Computed values

4H-silicon carbide [P63mc, no. 186], vanadium atom occupying a Si lattice site complexed with a vacancy on the C sublattice, 4H polytype, charge +2, spin 1/2, on the hexagonal site of C and the quasi-cubic site of Si, about Cs symmetry, nucleus: Si with 4 C at 1.88 to 1.90 Å, 3.23 Å from the atom with the most spin, mean of 2 alike by HSE (remark: the isotropic part lacks core polarization) -> A_iso(²⁹Si) -11.8 MHz, anisotropic part b of the silicon-29 hyperfine interaction (where A∥ = a + 2b) -0.88 MHz